{"formula": "diamond cubic Si", "sg": "Fd-3m, cubic", "case": "substitutional Zn paired with a vacancy (Zn_Si–V_Si), total magnetization (μB): 1 for q = -1, 2 for q = -2, metastable minimum for q = -2", "xc": "DFT-r2SCAN", "remark": "it has rearranged away from the named sites; the spin is unsure; one charge would lose its carrier to a band", "ΔQ (-1/-2) [amu^½ Å]": 0.48, "peak atomic displacement for the -1/-2 charge-state pair [angstrom]": 0.02}
{"formula": "α-Al2O3", "sg": "R-3c", "case": "S on O's site, net spin 1 μB at charge +5 and 0 μB at charge +4", "xc": "DD-r2SCAN", "remark": "it has rearranged away from the named sites; an unsure charge correction", "ΔQ (+5/+4) [amu^½ Å]": 2.24, "peak atomic displacement for the +5/+4 charge-state pair [angstrom]": 0.27}
{"formula": "alpha-quartz SiO2", "sg": "P3221", "case": "Nb on Si's site, net spin 0 μB at charge +1 and 1 μB at charge 0", "xc": "DD-r2SCAN", "ΔQ (+1/0) [amu^½ Å]": 3.16, "peak atomic displacement for the +1/0 charge-state pair [angstrom]": 0.32}
{"formula": "interstitial H near the interface of Hf0.5Zr0.5O2/SiO2 on Si(001)", "case": "1.4 Å into the amorphous Hf0.5Zr0.5O2 from interface 3, the second interface of SiO2 with Hf0.5Zr0.5O2, bonded to 1 O at charge +1, bonded to 1 Hf + 1 Zr at charge -1", "xc": "DFT-HSE06", "remark": "one site in one model; not converged with the cell's size; this method missed its lab check; includes rebonding", "ΔQ (+1/-1) [amu^½ Å]": 17.5}
{"formula": "monoclinic HfO2", "case": "Cu interstitial defect (Cu_i), overall spin moment 1 μB when the defect charge is +2, 0 μB when it is +1", "xc": "DFT-HSE06", "ΔQ (+2/+1) [amu^½ Å]": 8.69, "peak atomic displacement for the +2/+1 charge-state pair [angstrom]": 0.95}
{"formula": "wurtzite AlN", "sg": "P63mc", "case": "C on N's site, net spin 2 μB at charge +1 and 1 μB at charge 0", "xc": "DFT-r2SCAN", "ΔQ (+1/0) [amu^½ Å]": 1.20, "peak atomic displacement for the +1/0 charge-state pair [angstrom]": 0.13}
{"formula": "wurtzite GaN", "case": "N antisite on the Ga site (N_Ga), overall spin moment 1 μB when the defect charge is -1, 2 μB when it is -2", "xc": "DD-r2SCAN", "remark": "the spin is unsure", "ΔQ (-1/-2) [amu^½ Å]": 1.61, "peak atomic displacement for the -1/-2 charge-state pair [angstrom]": 0.14}
{"formula": "beta-Si3N4", "case": "H interstitial defect (H_i), total magnetization (μB): 1 for q = 0, 0 for q = -1, metastable minimum for q = -1", "xc": "DFT-HSE06", "remark": "one charge is never the lowest (negative U)", "ΔQ (0/-1) [amu^½ Å]": 2.89, "peak atomic displacement for the 0/-1 charge-state pair [angstrom]": 0.75}
{"formula": "InGaZnO4", "sg": "P2/m", "case": "vanadium (V, which isn't a vacancy) on Ga's site, with its cations ordered, net spin 0 μB at charge +2 and 1 μB at charge +1", "xc": "HISS", "ΔQ (+2/+1) [amu^½ Å]": 2.55, "peak atomic displacement for the +2/+1 charge-state pair [angstrom]": 0.14}
{"formula": "4H-SiC", "sg": "P6_3mc, hexagonal", "case": "Mg atom occupying a Si lattice site (Mg_Si), at a cubic (k) Si lattice site, total spin moment 1 μB in the -1 charge state and 0 μB in the -2 charge state", "xc": "DFT-r2SCAN", "ΔQ (-1/-2) [amu^½ Å]": 0.61, "peak atomic displacement for the -1/-2 charge-state pair [angstrom]": 0.05}
{"formula": "monoclinic ZrO2", "case": "F interstitial defect (F_i), total magnetization (μB): 1 for q = 0, 0 for q = -1, metastable minimum for q = 0", "xc": "DFT-r2SCAN", "ΔQ (0/-1) [amu^½ Å]": 2.60, "peak atomic displacement for the 0/-1 charge-state pair [angstrom]": 0.24}
{"formula": "near-interface H interstitial in nitrided SiO2/4H-SiC on the polar faces", "case": "1.0 Å into the amorphous SiO2 from interface 2, the C face, (000-1), of 4H-SiC against nitrided SiO2, bonded to 1 O at charge +1, bonded to 1 O at charge -1", "xc": "DFT-HSE06", "remark": "one site in one model; the H stays a proton, with its electrons on the stack's own atoms; this method missed its lab check; includes rebonding", "ΔQ (+1/0) [amu^½ Å]": 7.5}
{"formula": "an N vacancy near the interface of Si3N4 on the polar faces of Al0.25Ga0.75N", "case": "2.3 Å into the amorphous Si3N4 from interface 2, the N face, (000-1), of Al0.25Ga0.75N against Si3N4, at a site bonded to 3 Si", "xc": "DFT-HSE06", "remark": "one site in one model; the glass itself may hold the carrier; includes a wider rearrangement of the stack; the defect moves or rebonds away from this site; not converged with the cell's size; this method missed its lab check; includes rebonding", "ΔQ (+3/-1) [amu^½ Å]": 20.8}
{"formula": "near-interface V_O in a HfO2/SiO2/Si(001) heterostructure", "case": "2.1 Å into the amorphous SiO2 from interface 2, the first interface of SiO2 with HfO2, at a site bonded to 2 Si", "xc": "DFT-HSE06", "remark": "one site in one model; a metastable level; includes a wider rearrangement of the stack; not converged with the cell's size; this method missed its lab check", "ΔQ (+2/+1) [amu^½ Å]": 3.8}
{"formula": "V_N defect in the interface region of Si4O5N2 on Si(001)", "case": "at a depth of 1.7 Å in amorphous Si4O5N2 from interface 1, 3-fold coordinated by Si", "xc": "DFT-HSE06", "remark": "one site in one model; a metastable level; a lower state of another sort isn't counted; not converged with the cell's size; this method missed its lab check; includes rebonding", "ΔQ (0/-1) [amu^½ Å]": 8.8}
{"formula": "O vacancy near the amorphous HfO2/amorphous In3GaZn2O8 interface", "case": "0.5 Å from interface 1 in a-In3GaZn2O8, coordinated by 1 Ga, 1 Hf and 1 Zn", "xc": "DFT-HSE06", "remark": "one site in one model; the glass itself may hold the carrier; a lower structure may be missing; this method missed its lab check; includes rebonding", "ΔQ (+2/0) [amu^½ Å]": 18.0}